Computed values

crystal, symmetry, functional, calculated band gap [eV]
Mg3Nb2O8, Cmce, HSE06 hybrid DFT, 6.11